Simulation summary

Compound & Symmetry & System & Method & Remark & Result \\
\hline
amorphous Si3N4 with 4.3×10¹⁴ cm⁻² NH2 and 4.3×10¹⁴ cm⁻² NH & - & reaction [C5H7O2]* + Mo(C6H6)2 → [C5H7O2]Mo(C6H6)* + C6H6 at a full inhibitor layer of acetylacetone (enol) (bound by Hacac + NH2* → C5H7O2* + NH3; 3.4 per nm²), less one molecule per cell,, 1.16 nm² periodic slab model & HSE06-D3(BJ)//r²SCAN+rVV10 & not checked against measurements; a structure isn't fully relaxed; its edge-sharing tetrahedra may be unusually reactive; one patch of a glass that a learned potential made; the slab has a lower form & overall reaction energy, separated reactants to separated products 0.56 eV \\
aqueous cleavage of the Si-O bond of Si(OSi(OH)3)(OH)2-OSi(OH)3 (a cluster model of SiO2) by water & - & +3 explicit H2O, pure H2O, associative, not the lowest path found & ωB97M-V/SMD//B3LYP-D4 & this method missed its lab check & maximum Gibbs energy rise from the reactants or any minimum to a later transition state at 25 °C 82.5 kJ/mol \\
alpha-quartz SiO2 & P3221 & B on Si's site next to Mg on Si's site, charge 0, C1 symmetry, local vibrational mode: the highest of 4 & r2SCAN & - & KE(defect B)/KE(mode) 0.56; fractional contribution to the mode's kinetic energy from the larger contributor of 2 oxygen atoms 1.36 Å from the defect's boron 0.22; KE(O)/KE(mode) for O at 1.36 Å from defect B (lower ratio of 2 such atoms) 0.12; angle between the c axis and the displacement of the defect B atom 55 deg \\
reduced-density amorphous InGaZnO4 (ρ = 5.53 g cm⁻³) & - & O atom (bonded to 2 In and 1 Ga; 2.97 Å from the defect) at interstitial H (charge -1; as a hydroxyl; nearest metals Zn at 2.6 Å, In at 2.8 Å, Ga at 2.9 Å, Ga at 2.9 Å and In at 3.1 Å) & r2SCAN & such values missed their lab check; a learned potential made the glass; it may ionize in a larger cell; metals trap two of the electrons, and in HSE06 such forms are almost never as stable as charge +1 & C_Q(¹⁷O) 4.77 MHz; asymmetry parameter of the nuclear quadrupole interaction 0.47 \\
Ne–Ta pair (neutral atoms, isolated) & - & lowest-energy electronic state found & scalar-relativistic r²SCAN & - & energy difference ΔE between the second-lowest and lowest electronic configurations found at a separation of 0.25 Å 0.86 eV; energy difference ΔE between the second-lowest and lowest electronic configurations found at a separation of 0.3 Å 0.43 eV; energy difference ΔE between the second-lowest and lowest electronic configurations found at a separation of 0.35 Å 0.20 eV; energy difference ΔE between the second-lowest and lowest electronic configurations found at a separation of 0.4 Å 0.22 eV; energy difference ΔE between the second-lowest and lowest electronic configurations found at a separation of 0.45 Å 0.25 eV; energy difference ΔE between the second-lowest and lowest electronic configurations found at a separation of 0.5 Å 0.34 eV \\
a-Zn2SiO4 & - & reaction Si-O + H2O → Si-OH + H-O of one molecule with one Si-O bond, one typical bond, r(Si–O) = 1.62 Å, CN(attacked Si) = 4 O, CN(leaving O) = 1 Si + 2 Zn, θ at O = 120°, 141° relative to the bond & r²SCAN on r²SCAN+rVV10 geometries & not checked against measurements; a learned potential made the glass; other bonds change too; the search is unsure in glasses with a metal & energy of the unreacted molecule adjacent to the bond vs. the isolated molecule and guest-free glass 0.38 eV \\
the third intermediate in the aqueous cleavage of the Si-O bond of SiF3-OSiH3 (a cluster model of SiO2) by water (helped by H2SO4) & - & 3 further explicit waters, etchant at 1 mol/L, its parts already together, associative path; at this point: adduct & ωB97M-V/SMD//B3LYP-D4 & - & bond order (Wiberg) of the Si–O linkage to the departing fragment 0.40; net atomic charge of the silicon centre from intrinsic atomic orbitals 2.03 e; IAO charge q(O) of the leaving atom -0.84 e \\
hydroxylated anatase TiO2(001) surface (4.7 terminal OH/nm²) & - & C atom (in C8H25HfN4; bonded to 3 H and N; one of 8 alike) of reacted Hf(NMe2)4 (turned into C8H25HfN4 (with H from the slab, on O and Ti)), adsorption density 0.78 nm⁻² & r²SCAN ΔSCF on r²SCAN+rVV10 geometries & its lab check passed, but had no case like this; the real surface's full reconstruction is left out; other products may be lower & C 1s BE (vs. E_vac of the adsorbate-free surface, one-point calibration to experiment) 290.66 eV \\
ZnO (zinc oxide) & - & Cu_Zn–H_i complex, charge 0, Cs symmetry, local vibrational mode: the 2nd highest of 4, a bend or wag of H across its bond to O & RPBE at r²SCAN's lattice & - & vibrational frequency in the harmonic approximation 819 cm^-1 \\
clean (100) surface of TiN & - & tricarbonyl(trimethylenemethane)ruthenium adsorbed on a full inhibitor layer of pyrrole (bound by pyrrole → C4H4N* + ½ H2; 3.9 per nm²), less one molecule per cell,, 1.78 nm² periodic slab model & r²SCAN+rVV10 & the inhibitors move aside, over an unknown barrier & d(O_ads–Ti_surf), shortest 2.27 angstrom; precursor Ru height relative to the top of the undisturbed layer (highest heavy atom) 0.0 angstrom; adsorbate net charge from Bader analysis -0.08 e \\
an O vacancy with added 2 H near the interface of amorphous Al2O3 on amorphous InGaZn4O7 & - & 0.2 Å into the amorphous Al2O3 from interface 1 & HISS & one site in one model; a nearby site is lower; a lower state of another sort isn't counted; a lower structure may be missing; the passivant doesn't stay bonded at the defect; not checked against measurements & energy change on passivation, atoms exchanged with H2 molecules, Fermi level at midgap of amorphous InGaZn4O7 (negative if exothermic) -1.72 eV \\
surface reaction BH2OCH(CH2N(CH3)2)(CH3)(ads) → BHOCH(CH2N(CH3)2)(CH3)(ads) + H(ads) on Ni(111) & - & - & RPBE//rev-vdW-DF2 & - & activation energy (E_a) relative to the adsorbed reactant state 0.02 eV; TS energy vs. gas-phase reactant 0.02 eV \\
one Mg atom on unsupported monolayer h-BN with a hole formed by removing one N and its three neighbours, its 6 rim atoms replaced with O & - & - & HSE06+rVV10 on r²SCAN+rVV10 geometries & not checked against measurements; the saddle is unconfirmed & barrier to cross the sheet from its landing position 1.02 eV \\
4H-silicon carbide & P6_3mc & N_C–V_Si complex, 4H polytype, charge -2, C1 but nearly Cs symmetry, atom: the defect's N, with 3 Si as neighbours & RPBE at r²SCAN's lattice & - & highest single-atom vibrational wavenumber with all other atoms frozen 758 cm^-1 \\
gaseous SiH2(OSiH3) & - & name: dihydrido(siloxo)silicon & binary-encounter-Bethe (BEB) theory on Hartree-Fock orbitals with an ωB97M-V threshold & not checked against measurements & total electron-impact ionization cross section at 10 eV 0.276 Å²; total electron-impact ionization cross section at 12 eV 0.552 Å²; total electron-impact ionization cross section at 15 eV 1.44 Å²; total electron-impact ionization cross section at 20 eV 3.51 Å²; total electron-impact ionization cross section at 30 eV 6.57 Å²; total electron-impact ionization cross section at 50 eV 8.77 Å² \\
Ga2O3(010) (β phase, bare surface) & - & reaction Ga* + Htfac(g) → Ga(tfac)* + H* (on O) (tfac = trifluoroacetylacetonate) at a top Ga atom (originally bonded to 3 O), in-plane supercell area: 1.37 nm2 & ωB97M-V//r²SCAN+rVV10 & not checked against measurements; the surface is metastable, as it has a lower form & ligand-uptake reaction energy -3.37 eV \\